DFT results

amorphous InGaZnO4, Zn atom (bonded to 4 O; to 5 O without the defect; 2.29 Å from the defect) at an O vacancy holding one H (charge +1; as H on metal; the missing O was bonded to 1 In, 1 Ga and 2 Zn; nearest metals Zn at 2.1 Å, Ga at 2.1 Å, In at 2.1 Å, Zn at 2.3 Å and Zn at 3.3 Å) | DFT (r2SCAN) (remark: such values missed their lab check; a learned potential made the glass) | nuclear quadrupole coupling constant C_Q of ⁶⁷Zn: 29.9 MHz | electric-field-gradient (EFG) asymmetry η: 0.42
a-SiO<sub>2</sub> slab with 4.1 surface OH per nm², reaction O-H* + Hf(NMe2)4 → O-Hf(NMe2)3* + HNMe2 (Hf(NMe2)4 = tetrakis(dimethylamido)hafnium) at a full inhibitor layer of 2,2,6,6-tetramethyl-3,5-heptanedione (enol) (bound by Hthd + OH* → C11H19O2* + H2O; 1.4 per nm²), less one molecule per cell,, 1.45 nm² surface unit cell, gas-phase pressure of 10 Pa | transition-state theory on HSE06-D3(BJ)//r²SCAN+rVV10 (remark: not checked against measurements; from a constrained structure, not a true saddle; one patch of a glass that a learned potential made; the slab has a lower form; with estimated vibrations) | Arrhenius E<sub>a</sub> of the reaction from the adsorbed state at 250 °C: 0.18 eV | log10[k(250 °C)/s⁻¹] for the adsorbed precursor state reacting: 11.4 | decadic logarithm of the reaction probability per incident molecule at 250 °C: -0.9